When magnesium lanthanum copper antimonide (MgLaCu2Sb2) (P-3m1) is calculated with GGA-PBEsol, the ρ is 7.052 g/cm³, the ⟨dNN⟩ is 2.772 Å, the a is 4.499 Å, the unit-cell parameter c is 7.171 Å and the average Cu-site bond length (7 nearest neighbors) is 2.787 Å.

When tantalum carbide (Ta2C3) (Cmcm) is calculated with r2SCAN meta-GGA, the ρ is 12.97 g/cm³, the ⟨dNN⟩ is 1.873 Å, the a is 2.902 Å, the unit-cell edge length b is 17.79 Å, the unit-cell parameter c is 3.946 Å and the avg. 1NN shell distance (C site) is 2.004 Å.

When strontium scandium ruthenium oxide (Sr2ScRuO6) (P-1) is calculated with GGA-PBEsol, the ρ is 5.535 g/cm³, the ⟨dNN⟩ is 2.071 Å, the a is 5.601 Å, the unit-cell edge length b is 5.602 Å, the unit-cell parameter c is 5.612 Å and the average Sc-site bond length (6 nearest neighbors) is 2.067 Å.

We ran r2SCAN meta-GGA on Cu2Pd5 intermetallic (C2/m) and found that its ρ is 11.10 g/cm³, its ⟨dNN⟩ is 2.655 Å, its a is 8.540 Å, its unit-cell edge length b is 3.820 Å, its unit-cell parameter c is 6.121 Å and its β (conventional cell) is 99.00 °.